Calculated properties

1. zircon-type calcium chromate(VI): HSE06 with spin-orbit coupling where it matters, over all directions mean electron mass 1.38 electron masses
2. BiScO₄ (No. 65): DFT-r2SCAN energy of formation -2.1 eV per atom
3. AlB2-type niobium diboride: r2SCAN+rVV10 energy of formation -0.8 eV per atom [expt.: formation enthalpy -60 kcal/mol (298 K)]
4. B2 ScIr (Pm-3m): r2SCAN+rVV10 density 12.00 g/cm³, energy above competing phases -131 meV/atom, cohesive energy 7.01 eV/atom, states at Fermi level 0.18 per eV per atom
5. La3NbO7 (Pnma): DFT-r2SCAN bulk modulus 111 GPa
6. KNaBi₂Ti₄O₁₂ (No. 146): DFT-HSE06 calculated band gap with spin-orbit coupling 3.88 eV
7. MnPO4 (Pnma), neutral Mn vacancy, Mn-rich: r2SCAN+U defect formation energy 8.8 eV
8. BiCu3Ni4O12 (Im-3): DFT-r2SCAN density 7.35 g/cm³, energy above competing phases 7 meV/atom, cohesive energy 4.28 eV/atom, states at Fermi level 0.17 per eV per atom
9. Rb2Zn3S4 (Ibam): DFT-r2SCAN shear modulus 17 GPa, Young's modulus 44 GPa
10. (01-12) magnesium carbodiimide surface (No. 166): the study of adsorption in HSE06+D4 (starting from r2SCAN's structures) adsorption energy of O by HSE06+D4 3.39 eV, adsorption energy of S by HSE06+D4 1.58 eV
11. (11-22) Ta₆CN₂ surface (No. 162): DFT-r2SCAN surface energy 3.2 J/m²
12. GeI₃Br₄ (No. 38): r2SCAN+rVV10 calculated band gap 0.0 eV
13. Ti₂FeRu₃Rh₂B₂ (No. 55): DFT-r2SCAN energy of formation -0.6 eV per atom
14. Li₈NiTa₇O₂₄ (No. 1): DFT-r2SCAN shear modulus 67 GPa, Young's modulus 158 GPa
15. FeZn (No. 129): DFT-r2SCAN mean surface energy of the equilibrium shape 1.579 J/m², share of the equilibrium shape on its main form of face 27 %, flatness of the equilibrium shape 1.15, elongation of the equilibrium shape 1, sphericity of the equilibrium shape 0.93, formation energy of a 5 nm particle 0.192 eV per atom
16. Hg₂NpO₄ (No. 15): r2SCAN+rVV10 density 8.98 g/cm³, energy above competing phases 80 meV/atom, cohesive energy 4.31 eV/atom